{"compound": "Mo adatom on bare MgO(100)", "method": "r2SCAN+rVV10", "shortest distance to an O atom at the most stable adsorption site [Å]": 2.47, "height h at the preferred adsorption site, above the top atom of the clean surface [Å]": 2.51, "Bader charge at the lowest-energy site [e]": -0.03, "abs(μ_spin) on the adatom (Hirshfeld, lowest site) [μB]": 5.46}
{"compound": "amorphous Si3N4 film surface with NH2 and NH site densities of 4.3 and 4.3 nm⁻², respectively", "system": "reaction N-H* + WF6 → N-WF5* + HF at a full inhibitor layer of acetylacetone (enol) (bound by Hacac + NH2* → C5H7O2* + NH3; 3.4 per nm²), less one molecule per cell,, 1.16 nm² cell", "method": "r2SCAN+rVV10", "remark": "not checked against measurements; its edge-sharing tetrahedra may be unusually reactive; one patch of a glass that a learned potential made; the slab has a lower form", "reaction energy from the separated reactants to the adsorbed products [eV]": 0.92, "ΔE, separated reactants → separated products [eV]": 1.24}
{"compound": "the gas-phase dissociation SnF4(C2H4) → SnF3(C2H4) + F", "method": "ωB97M-V//ωB97X-D3(BJ)", "remark": "not checked against measurements", "bond strength (BDE, 0 K) [eV]": 4.60}
{"compound": "the reaction Zn(C2H5)2F* → Zn(C2H5)2* + F* on Rh(111)", "method": "rev-vdW-DF2", "remark": "a reactant or product has no intact minimum", "Zn-F bond length in the transition state (breaking bond) [Å]": 2.80, "magnitude of the imaginary vibrational wavenumber at the saddle point, slab kept rigid [1/cm]": 81, "net Bader charge on the adsorbate in the activated complex [e]": -0.34}
{"compound": "gas-phase ion-pair formation e⁻ + SiMe2(OSiMe3) → SiMe(OSiMe3)⁺ + CH3⁻ + e⁻", "method": "CCSD(T)//ωB97X-D3(BJ)", "remark": "not checked against measurements", "thermochemical reaction threshold ΔE(0 K) [eV]": 9.85}
{"compound": "α-Al2O3", "space_group": "R-3c, No. 167", "system": "arsenic-on-aluminum substitution, charge +2, no free-carrier scattering, 1e20 defects/cm³", "method": "PBEsol (partly with r2SCAN force constants) + T-matrix and Boltzmann transport", "remark": "the same calculation in r2SCAN missed its lab check on dopants that give free carriers; the defect's scattering is probably a little low", "lattice thermal conductivity perpendicular to the c axis at room temperature [W/(m·K)]": 30.3, "lattice contribution to the thermal conductivity in the c direction at room temperature [W/(m·K)]": 30.6}
{"compound": "baddeleyite (ZrO2)", "system": "nitrogen interstitial, charge -2, spin 1/2, about C1 symmetry, nucleus: Zr with 7 O at 2.08 to 2.40 Å and 1 N at 2.12 Å, 2.12 Å from the atom with the most spin", "method": "r2SCAN on HSE06 geometries", "remark": "this charge is never the stable one", "⁹¹Zr nuclear quadrupole coupling constant (NQCC) [MHz]": 30.4, "Voronoi spin population of the atom [electrons]": -0.018}
{"compound": "a-InGaZnO4 cooled at a rate of 3 × 10¹² K/s", "system": "Zn atom (bonded to 3 O; to 4 O without the defect; 3.22 Å from the defect) at interstitial H (charge -1; as a hydroxyl; nearest metals Ga at 2.4 Å, Ga at 2.5 Å, Zn at 2.5 Å, Ga at 2.8 Å and In at 2.8 Å)", "method": "DFT-r2SCAN", "remark": "such values missed their lab check; a learned potential made the glass; the structure isn't a minimum in HSE06; metals trap two of the electrons, and in HSE06 such forms are almost never as stable as charge +1; includes a lasting rearrangement of the glass", "electric quadrupole interaction constant C_Q(⁶⁷Zn) [MHz]": 17.7, "quadrupolar asymmetry": 0.69}
{"compound": "reaction CH2CH* + O* → C2H2* + OH* on the Cu(111) surface", "method": "harmonic transition-state theory on rev-vdW-DF2", "remark": "this method missed its lab check on barriers", "log10 of the forward rate constant in s⁻¹ at 200 °C, per site at unit coverages": 5.1, "log10 of the forward rate constant in s⁻¹ at 300 °C, per site at unit coverages": 6.4, "log10 of the forward rate constant in s⁻¹ at 400 °C, per site at unit coverages": 7.4, "common logarithm of the rate constant of the back reaction in s⁻¹ per site, at 300 °C and unit coverages": 1.7}
{"compound": "the reaction Ru(acac)3(g) + 3 chd(g) → Ru(s) + 9/2 cyclo[CH2CH2CH2CH2CHCH](g) + 6 CO(g)", "system": "acac: acetylacetonate, chd: 1,3-cyclohexadiene", "method": "ωB97M-V with measured sublimation enthalpies", "remark": "this method missed its lab check", "ΔH_298K for the reaction [eV]": 0.40}
{"compound": "OH-terminated amorphous SiO2 (4.1 OH nm⁻²)", "system": "Cl atom (bonded to Zr; one of 4 alike) of intact adsorbed ZrCl4, coverage 0.69 per nm²", "method": "HSE06 ΔSCF on r2SCAN+rVV10 geometries", "remark": "not checked against measurements; one small patch, and a learned potential made the glass; the surface is metastable, as it has a lower form", "ΔBE(Cl 2p3/2) vs. Cl bonded to Zr in ZrCl4(g) [eV]": -1.93}
{"compound": "amorphous indium gallium zinc oxide with an atomic ratio of In:Ga:Zn = 1:1:2", "system": "Ga atom (bonded to 4 O; 3.96 Å from the defect) at interstitial H (charge -1; as H on metal; nearest metals Ga at 1.6 Å, Ga at 2.4 Å, In at 2.4 Å, Zn at 2.5 Å and Zn at 3.2 Å)", "method": "LAK on r2SCAN geometries", "remark": "such values missed their lab check; a learned potential made the glass; usually not the lowest form at this charge", "⁷¹Ga NMR quadrupolar coupling parameter C_Q [MHz]": -24.5}